First-principles data

crystal; space group; observed; functional; result
Tl2AgCuTe2; P4/nmm; -; HSE06; calculated Eg^dir 1.26 eV
TlCdZrF7; Cmcm; -; HSE06; calculated Eg^dir 6.40 eV
Rb2CuAuBr6; C2/m; -; HSEsol; "calculated Eg^dir 1.32 eV; calculated electronic band gap Eg with SOC included 1.31 eV; crystallographic density Dx 4.85 g cm⁻³; energy relative to competing phases 6 meV per atom"
Mg2TcO4; Imm2; -; PBE; calculated Eg^dir 0.95 eV
Gd(OH)3; R3c; -; r²SCAN+rVV10; calculated Eg^dir 4.74 eV
cubic K3AlF6; -; -; HSE06; "calculated Eg^dir 8.55 eV; crystallographic density Dx 2.68 g cm⁻³; energy relative to competing phases 16 meV per atom"
NaScI4; Cmcm; -; HSE06; calculated Eg^dir 3.87 eV
Mg2AlSbSe5; P3m1; -; r2SCAN; calculated Eg^dir 1.51 eV
AlPO4; P21; -; HSE06; calculated Eg^dir 7.43 eV
ordered Rb1.5K0.5AuSb; Pm; -; HSE06; calculated Eg^dir 1.60 eV
KLi2LaAs2; P-3m1; -; HSE06; calculated Eg^dir 1.87 eV
NaMoSi2O6; P-1; -; HSE06; "calculated Eg^dir 3.99 eV; crystallographic density Dx 4.02 g cm⁻³"
Cu4NbS4Cl; I-4; -; HSE06; calculated Eg^dir 2.59 eV
NiMnS2; R-3m; -; HSE06; "calculated Eg^dir 2.49 eV; crystallographic density Dx 4.62 g cm⁻³"
hexagonal CsMnF3; P6_3/mmc; -; r²SCAN+U; calculated Eg^dir 4.69 eV
YHfTaO6; P-1; -; HSE06; calculated Eg^dir 4.83 eV
TiRuOsGe; F-43m; -; r2SCAN; calculated Eg^dir 0.69 eV
La2TeI4; C2/m; -; HSE06; calculated Eg^dir 1.87 eV
MgFeBeH6; I-4; -; HSE06; calculated Eg^dir 4.24 eV
BaNiF6; R-3m; -; HSE06; calculated Eg^dir 4.06 eV
Li7NH4; I4/mmm; -; r2SCAN; calculated Eg^dir 2.64 eV
Na3LuSb2; P4_2/nmc; -; HSE06; calculated Eg^dir 2.20 eV
Li2SnS3; C2/m; Li2SnS3 (monoclinic, C2/c): band gap = 2.38 eV; HSE06; calculated Eg^dir 2.53 eV
Th(SeO3)2; C2/c; -; HSE06; calculated Eg^dir 6.00 eV